crystal  symmetry  system  method  result
rhombohedral Cd2AsI  R3m  -  DFT-HSE06  computed minimum direct energy gap 0.519 eV
trigonal ZnMgSe2  P3m1  -  optB88-vdW  harmonic mean of the directional hole effective masses 0.451 mₑ
orthorhombic Sn2Ag3Au3  Amm2  -3.6% equibiaxial strain in (001)  DFT-r2SCAN  computed bandgap 0.00 eV
monoclinic Al2Sc2GaYN6  C2  -  DFT-PBE  electron band mass 0.42 mₑ
orthorhombic FeCa2PO6  Cmc21  -  PBE+U  lattice parameter a 8.994 Å; lattice parameter b 11.23 Å; c 5.236 Å
monoclinic HfSSe  P21/m  uniaxially strained by -1.6% along [001]  r2SCAN+rVV10  mean atomic volume 23.7 Å³/atom
orthorhombic Bi3GaIn2  C222  +1.6% equibiaxial strain in (100)  DFT-PBEsol  mean atomic volume 28.6 Å³/atom
trigonal Al2InP3  P3m1  at the lattice parameters of InAl2As3  PBE0@PBE  computed minimum direct energy gap 2.819 eV
trigonal Mo4ZrHfN6  P3m1  -0.8% equibiaxial strain in (0001)  DFT-PBE  lattice parameter a 2.905 Å; c 17.42 Å; theoretical density 9.620 g cm⁻³; mean nearest-neighbor separation 2.197 Å; min. Mo–1NN distance 2.166 Å; distance from molybdenum to the furthest atom in its first coordination sphere 2.208 Å
monoclinic Cd5HgTe6  Cm  -  HSE06@PBE  computed minimum direct energy gap 1.079 eV
monoclinic Zr3Hf5N8  Cm  -  DFT-PBEsol  mean atomic volume 11.5 Å³/atom
hexagonal ZnMg2O3  P-6m2  -  DFT (LDA)  electron band mass 0.29 mₑ